Computed values

crystal; case; method; remark; result
HfO2 on InAs(001) with In termination; model's 5 In atoms bonded to three O and two As in the InAs in a stack; PBEsol on HSE06 geometries; "atoms' shifts narrowly missed their lab check; one small model of the interface"; "mean initial-state ΔBE(In 3d) relative to the InAs interior average -0.31 eV; lowest initial-state In 3d BE shift with respect to the average line position in the InAs interior -0.43 eV; highest initial-state In 3d core-level shift with respect to the mean in the InAs interior -0.16 eV"
bilayer of a-Al2O3 on top of a-In3GaZn2O8; model's 16 In atoms bonded to five O in the amorphous In3GaZn2O8 in a stack; PBEsol on HSE06 geometries; "atoms' shifts narrowly missed their lab check; one small model of the interface"; "⟨ΔE_B⟩ of In 3d (initial state, zero at the mean line inside the amorphous In3GaZn2O8) 0.10 eV; minimum initial-state In 3d core-level shift relative to the mean line inside the amorphous In3GaZn2O8 -0.32 eV; max initial-state ΔE_B(In 3d) relative to the average E_B inside the amorphous In3GaZn2O8 0.48 eV"
bilayer of a-SiO2 on top of a-InGaZnO4; model's 8 In atoms bonded to five O in the amorphous InGaZnO4 in a stack; PBEsol on HSE06 geometries; "atoms' shifts narrowly missed their lab check; one small model of the interface"; "⟨ΔE_B⟩ of In 3d (initial state, zero at the mean line inside the amorphous InGaZnO4) 0.15 eV; minimum initial-state In 3d core-level shift relative to the mean line inside the amorphous InGaZnO4 -0.22 eV; max initial-state ΔE_B(In 3d) relative to the average E_B inside the amorphous InGaZnO4 0.72 eV"
amorphous HfO2 on amorphous InGaZn4O7; model's 6 In atoms bonded to five O in the amorphous InGaZn4O7 in a stack; PBEsol on HSE06 geometries; "atoms' shifts narrowly missed their lab check; one small model of the interface"; "⟨ΔE_B⟩ of In 3d (initial state, zero at the mean line inside the amorphous InGaZn4O7) 0.01 eV; minimum initial-state In 3d core-level shift relative to the mean line inside the amorphous InGaZn4O7 -0.22 eV; max initial-state ΔE_B(In 3d) relative to the average E_B inside the amorphous InGaZn4O7 0.21 eV"